First-principles data

Formula  System  Method  Remark  Shortest bond from adsorbate H to surface Ru [Å]
additional H adatom on Ru(10-15) already carrying 14.8 H atoms/nm²  1.35 nm² cell  rev-vdW-DF2  the layer has a lower arrangement that the search missed  1.79